{"formula": "bare TiN(100) against amorphous SiO2 terminated by 4.1 OH per nm²", "case": "initial uptake of bis(cyclopentadienyl)ruthenium after the inhibitor acetylacetone (enol) (100 Pa; a full layer wherever it stays), precursor pressure at the surface 10 Pa", "xc": "transition-state theory on optB88-vdW//r2SCAN+rVV10 (no better than guessing on published processes)", "remark": "r2SCAN+rVV10 missed its lab check on sticking probabilities; first steps on ideal surfaces, not a film's selectivity; one patch of a glass that a learned potential made; the slab has a lower form; this approach missed its lab check on selectivity; uptake on TiN(100) may be too low", "log10 of the uptake rate on TiN(100) over that on SiO2 (150 °C)": -48.5, "log10 of the uptake rate on TiN(100) over that on SiO2 (250 °C)": -40.1, "log10 of the uptake rate on TiN(100) over that on SiO2 (350 °C)": -34.3}